r2SCAN run on Ni4Sb3Se5 [R3, #146] finished: R(450 nm) = 55 %, R(550 nm) = 53 %, R(633 nm) = 53 %, R(650 nm) = 52 %
r2SCAN run on Ag2Ca [Imma, #74] finished: number of electrons in occupied 4d states per Ag atom = 9.9, occupied Ag 4d band center relative to the Fermi level = -4.99 eV